Computed values

Compound & Space group & Case & Method & Remark & Average lattice thermal conductivity at 100 K from the Boltzmann transport equation with r2SCAN+U [W/m·K] & κ$_{lat}$ along the lowest-conductivity axis (T = 100 K, BTE, r²SCAN+U) [W/m·K] & κ$_{lat}$ anisotropy ratio (max/min) at 100 K from BTE calculations using r2SCAN with a Hubbard U correction \\
\hline
NiAsO3 & P21/c & temperature: 100 & Boltzmann equation in r²SCAN+U & without scattering by spins & 1.83 & 1.21 & 2.11 \\
BaCu(AsO$_4$)F & P2$_1$2$_1$2$_1$, #19 & temperature: 100 & Boltzmann equation in r²SCAN+U & without scattering by spins & 3.86 & 3.00 & 1.49 \\